Calculated properties

With r2SCAN+SOC, we obtain for the (010) monoclinic Cu5Rh surface in C2/m (film thickness 5.4 Å) (remark: doubtful: it includes the strain energy of another functional's geometry) a specific surface energy of 1.91 J/m2.
With r²SCAN, we obtain for the (100) surface of Au2Ag3Zn6 in C2/m (12.5 Å film) a specific surface energy of 0.77 J/m2.